cubic SrZrO3 [Pm-3m], at 5 GPa
functional: PBE0@PBE
computed E_gap: 5.9 eV

trigonal Cd₃HgZn₂Te₆ [P3m1, #156]
functional: PBEsol
computed E_gap: 0.2 eV